{"compound": "monoclinic Li2NiHfS4", "space_group": "P2/m", "method": "PET-OMat-S (machine-learned potential)", "lowest ω_opt(Γ) (< 0 if imaginary) [1/cm]": -81.10}